{"formula": "wurtzite ZnO", "sg": "P63mc", "case": "+0.8% biaxial strain in the (11-20) plane", "xc": "DFT (r2SCAN)", "lattice strain perpendicular to the (11-20) planes [%]": -0.828}
{"formula": "tetragonal YGa2AlAs4", "sg": "I-42m, No. 121", "xc": "DFT (r2SCAN)", "formation enthalpy [eV/atom]": -0.59}
{"formula": "CsSnBr3", "sg": "I4/mcm", "case": "on the lattice of CsPbBr3", "xc": "hybrid DFT (HSE06)", "calculated min. direct gap [eV]": 1.290}
{"formula": "tetragonal IrNiGe", "sg": "P4/nmm, No. 129", "xc": "DFT-LDA", "calculated band gap [eV]": 0.00}